crystal; symmetry; functional; remark; result
Ba₃BO₃As; P6₃/mmc; r²SCAN + SOC; -; undoped Seebeck coefficient (900 K) 304 μV/K
ZrSe₂; P6₃mc; r²SCAN + SOC; The undoped crystal's own electrons and holes change the coefficient by 10 μV/K or more up to 10¹⁸ per cm³ at 600 K and up to 10¹⁹ at 900 K, and the second set's often at heavier doping and lower temperature too. Those values hang on the gap, and on giving electrons and holes the same relaxation time. r2SCAN usually makes a gap too narrow. HSE06 gives these bands a gap of 0.92 eV; "undoped Seebeck coefficient (300 K) 116 μV/K; undoped Seebeck coefficient (600 K) 11 μV/K; undoped Seebeck coefficient (900 K) -14 μV/K"